First-principles data

V₆IrSi (space group Pm3̄) was studied in DFT (r2SCAN), where its electrons per atom (filled shells, V 3d) equals 4.0, its band centre from the Fermi level (filled shells, V 3d) equals -1.87 eV, its electrons per atom (filled shells, Ir 5d) equals 7.8, its band centre from the Fermi level (filled shells, Ir 5d) equals -4.09 eV, its electrons per atom (filled shells, Si 3p) equals 3.2 and its band centre from the Fermi level (filled shells, Si 3p) equals -3.91 eV.
Within DFT (r2SCAN), Sr7YbIr2O12 (space group R32) is found to have an electrons per atom (filled shells, O 2p) of 5.1 and a band centre from the Fermi level (filled shells, O 2p) of -3.46 eV.
Within DFT (r2SCAN), VMnCoIr (space group Pmmm) is found to have an electrons per atom (filled shells, V 3d) of 3.9, a band centre from the Fermi level (filled shells, V 3d) of -2.51 eV, an electrons per atom (filled shells, Mn 3d) of 5.6, a band centre from the Fermi level (filled shells, Mn 3d) of -2.86 eV, an electrons per atom (filled shells, Co 3d) of 7.8 and a band centre from the Fermi level (filled shells, Co 3d) of -2.41 eV.
Y6Pd5Ga (space group Cmmm) was studied in DFT (r2SCAN), where its electrons per atom (filled shells, Ga 4p) equals 2.4 and its band centre from the Fermi level (filled shells, Ga 4p) equals -2.05 eV.
BaSrAuSb (space group F4̄3m) was studied in r2SCAN+rVV10, where its electrons per atom (filled shells, Sb 5p) equals 4.8 and its band centre from the valence band top (filled shells, Sb 5p) equals -1.35 eV.
Ti₆PdGaN₂ (space group Fm3̄m) was studied in DFT (r2SCAN), where its electrons per atom (filled shells, Ti 3d) equals 2.8, its band centre from the Fermi level (filled shells, Ti 3d) equals -2.16 eV, its electrons per atom (filled shells, Pd 4d) equals 9.2, its band centre from the Fermi level (filled shells, Pd 4d) equals -3.54 eV, its electrons per atom (filled shells, Ga 4s) equals 1.2 and its band centre from the Fermi level (filled shells, Ga 4s) equals -7.23 eV.
Within DFT (r2SCAN), RbTiO(AsO4) (space group Pna21) is found to have an electrons per atom (filled shells, Rb 4p) of 6.0, a band centre from the valence band top (filled shells, Rb 4p) of -8.20 eV, an electrons per atom (filled shells, Ti 3d) of 1.9, a band centre from the valence band top (filled shells, Ti 3d) of -2.67 eV, an electrons per atom (filled shells, As 4s) of 0.5 and a band centre from the valence band top (filled shells, As 4s) of -8.10 eV.
LiScPd2 (space group P4/mmm) was studied in DFT (r2SCAN), where its electrons per atom (filled shells, Sc 3d) equals 1.8, its band centre from the Fermi level (filled shells, Sc 3d) equals -2.51 eV, its electrons per atom (filled shells, Pd 4d) equals 9.4 and its band centre from the Fermi level (filled shells, Pd 4d) equals -3.27 eV.